DFT results

Within r²SCAN molecular dynamics, the recoil ejection of AlF from the surface of rearranged form of amorphous Al2O3 with F, then modified (O replaced by 2 F: 0.9 per nm²) (kick along the outward normal to the group AlF as a whole with ligands that it shared with its neighbours, which has 3 Al-O, 1 Al-F and 1 F-Al bonds to the surface and whose Al lies 3.95 Å below the highest atom, 1.11 nm² cell at 0 K, one trajectory after a recoil of 27.5 eV) (remark: a learned potential made the glass) is found to have a magnetic moment within the AlF's atomic spheres (at 56.03 fs) of 0.36 μB, a magnetic moment within the AlF's atomic spheres (at 69.13 fs) of 0.30 μB, a magnetic moment within the AlF's atomic spheres (at 82.38 fs) of 0.25 μB, a magnetic moment within the AlF's atomic spheres (at 97.37 fs) of 0.19 μB and a magnetic moment within the AlF's atomic spheres (at 114.3 fs) of 0.13 μB.

The recoil ejection of AlF from the surface of aluminum (111) (clean starting surface, added fluorine coverage 7.3 nm⁻²) (kick along the outward normal to the group AlF as a whole with ligands that it shared with its neighbours, which has 7 Al-Al and 1 F-Al bonds to the surface and whose Al lies 4.69 Å below the highest atom, 0.83 nm² cell at 0 K, one trajectory after a recoil of 5.364 eV) was studied in r²SCAN molecular dynamics, where its magnetic moment within the AlF's atomic spheres (at 126.13 fs) equals 0.00 μB, its magnetic moment within the AlF's atomic spheres (at 168.63 fs) equals 0.00 μB, its magnetic moment within the AlF's atomic spheres (at 224.2 fs) equals 0.00 μB, its magnetic moment within the AlF's atomic spheres (at 289.58 fs) equals 0.00 μB and its magnetic moment within the AlF's atomic spheres (at 358.23 fs) equals 0.00 μB.